DFT results

1. Hf5In3(110) surface (P4/mmm), 10.9 Å slab: GGA-PBEsol γ_surf 1.66 J m-2
2. TiV2Mo(110) surface (F-43m), 8.6 Å slab: HSE calculated E_gap 0.00 eV
3. Ru2AgNi3 (Pm): r²SCAN calculated E_gap 0.00 eV
4. V7Mo (R-3m), Ti_Mo, on 1 of 4 sublattice sites: PET-OMat-S (machine-learned potential) substitution energy E_sub 0.46 eV